DFT results

Ba3CrN3 in Cmcm by MACE-MPA-0 (machine-learned potential) => formation energy -0.67 eV per atom
Sn4HgSe2Te3 in R3m by AM05 (remark: doubtful: it includes the strain energy of another functional's geometry) => formation energy -0.31 eV per atom